DFT results

Crystal; Space group; Functional; Magnetic moment [μB per atom]
PON; Ima2; r²SCAN+rVV10; 0.00
LiNaSi3O7; Pca2_1; DFT (r2SCAN); 0.00
GaCuBr4; P-42c; rev-vdW-DF2; 0.00
CsBF4; I4_1/amd; DFT (r2SCAN); 0.00